| Crystal | Space group | Case | Theory | Remark | Result |
|---|---|---|---|---|---|
| Rh2Pd6Zn6Te | P4mm | - | DFT (r2SCAN) | - | formation energy from the elements -0.49 eV per atom |
| Cd2SiO4 | Pnma | - | hybrid DFT (HSE06) | - | computed E_g^dir 3.35 eV; computed SOC-corrected band gap 3.34 eV |
| KInO2 (potassium indium oxide) | Pna21, No. 33 | - | hybrid DFT (HSE06) | - | net spin moment 0.00 μB per atom |
| SrPb2SbAs | R3m, No. 160 | - | rev-vdW-DF2 | - | ρ 7.11 g/cm³; energy above the convex hull of competing phases 7 meV per atom |
| Ca2Ti5O9 (calcium titanium oxide) | P-1, No. 2 | - | r2SCAN+U | - | maximum local magnetic moment 1.01 μB; spontaneous magnetization 0.00 T; energetic preference for ferromagnetism over the lowest-lying alternative ordering -121 meV per magnetic atom |
| In4GeS4 | Pa-3, No. 205 | neutral indium monovacancy | DFT (r2SCAN) | - | change in net spin moment caused by a single vacancy 1 μB |
| ZrGa4 intermetallic | P4/mmm, No. 123 | - | DFT (r2SCAN) | - | net spin moment 0.00 μB per atom |
| Zn3SbTe2 | Cc, No. 9 | - | r2SCAN+rVV10 | - | volume 27.8 Å3/atom |
| BaSr3Be4F16 (barium strontium beryllium fluoride) | P-4, No. 81 | - | DFT (r2SCAN) | - | shear modulus G 30 GPa; modulus of elasticity in tension 79 GPa |
| Pb7GdTh8Cl48 (lead gadolinium thorium chloride) | P-3, No. 147 | - | r2SCAN+rVV10 | the magnetic order is undecided | net spin moment 0.11 μB per atom |
| BaTa2Se4 (barium tantalum selenide) | Pbcm, No. 57 | - | optB88-vdW | - | formation energy from the elements -1.16 eV per atom |
| NaTi2W2N5 (sodium titanium tungsten nitride) | R-3m, No. 166 | - | DFT (r2SCAN) | - | computed E_g 0.00 eV |
| EuZr6WO16 (europium zirconium tungsten oxide) | I-4m2, No. 119 | - | DFT (r2SCAN) | - | ρ 6.89 g/cm³; energy above the convex hull of competing phases 91 meV per atom; cohesive energy E_c 7.16 eV per atom |
| Ba8Sr8Ca7GdMo8O47N | P1 | - | DFT (r2SCAN) | - | volume 14.4 Å3/atom |
| Li3Fe4Ir8Si (lithium iron iridium silicide) | Pm-3m, No. 221 | (221) slab | DFT (r2SCAN) | - | surface energy per unit area 2.54 J/m^2 |
| Ba2AlTaO6 | P-3m1 | - | hybrid DFT (HSE06) | - | volume 13.1 Å3/atom |
| Ba4Sr2C9 (barium strontium carbide) | C2/m, No. 12 | - | DFT (r2SCAN) | - | ρ 4.73 g/cm³; energy above the convex hull of competing phases 20 meV per atom; cohesive energy E_c 5.48 eV per atom |
| LiGdMg2(BF4)8 | P-1, No. 2 | - | r2SCAN+rVV10 | - | formation energy from the elements -3.32 eV per atom |
| Sc7Pd40AlSn8 intermetallic | I4/mmm, No. 139 | (001) slab | DFT (r2SCAN) | - | work function 4.69 eV |
| K5Mo4SbO16 | P-1, No. 2 | neutral oxygen monovacancy, O-rich | DFT (r2SCAN) | - | formation energy 4.29 eV |
| O3-type KCrO2 | - | - | r2SCAN+U | - | maximum local magnetic moment 2.49 μB; spontaneous magnetization 0.00 T; energetic preference for ferromagnetism over the lowest-lying alternative ordering -2 meV per magnetic atom |
| Ni2Pd5 intermetallic | P-3, No. 147 | - | DFT (r2SCAN) | - | ρ 11.00 g/cm³; energy above the convex hull of competing phases 12 meV per atom; cohesive energy E_c 4.27 eV per atom; electronic DOS g(E_F) 0.69 per eV per atom |
| Ni24Ru3OsZn4 | Pm-3m | interstitial H | DFT (r2SCAN) | - | E_bind (single H interstitial) -0.09 eV; volume change on inserting one H atom 0.0 Å^3; change in total magnetic moment of the cell on adding one H atom -1.85 μB; loss of net moment upon insertion of a single hydrogen atom 1.85 μB |
| HfTiIn5 intermetallic | Cmmm, No. 65 | - | DFT (r2SCAN) | - | maximum local magnetic moment 0.78 μB; spontaneous magnetization 0.00 T; magnitude of the spin polarization at the Fermi level 0.00 %; energetic preference for ferromagnetism over the lowest-lying alternative ordering -5 meV per magnetic atom |